DFT results

| Formula | Symmetry | Case | Functional | Remark | Result |
|---|---|---|---|---|---|
| (001)-oriented tetragonal Pt₂Ta surface | I4/mmm, No. 139 | slab thickness = 16.8 Å | r²SCAN | - | mean distance to the closest neighbouring atom 2.734 Å; height difference between the highest and lowest nuclei in the film 15.29 Å; minimum interatomic distance 2.714 Å |
| hexagonal Fe₂Si | P6̄2m, No. 189 | Os_Fe defect (13-fold site), 1 in every 18 substituted | r2SCAN+rVV10 | - | near-Fermi-level density of states (DOS, window half-width ≈ 0.4 eV) 0.462 states/eV per atom; spin polarization near EF -58.31 %; cell spin magnetic moment 37.96 Bohr magnetons; maximum local spin moment 2.629 Bohr magnetons |
| tetragonal AlInHf₆ | P4/mmm, No. 123 | - | r²SCAN | - | lattice parameter along the a axis 4.367 Å; length of lattice vector c 8.730 Å |
| NaCl-type YbAs | - | Y_Yb defect, 1 in every 16 substituted | r²SCAN | doubtful | lattice parameter along the a axis 5.778 Å; average distance from the dopant site to its 6 nearest neighbors 2.899 Å |
| tetragonal SnPt₆Zr | P4/mmm, No. 123 | Si_Sn defect, 1 in every 4 substituted | HSE06 | - | energy of substitution 0.5 eV |
| tetragonal Ge | P4₃2₁2, No. 96 | Re_Ge defect (site 1 of 2), 1 in every 48 substituted | B1WC | - | cell spin magnetic moment 1 Bohr magnetons; maximum local spin moment 0.824 Bohr magnetons |
| (001)-oriented tetragonal AuCs₅Br₄ surface | I4/mmm, No. 139 | slab thickness = 18.0 Å | r²SCAN | - | γ_surf 0.1 J m⁻² |
| rhombohedral Ag₅CuSn₆ | R3̄, No. 148 | - | PET-MAD-S 1.6 (machine-learned potential) | - | mean atomic volume 23 Å3/atom |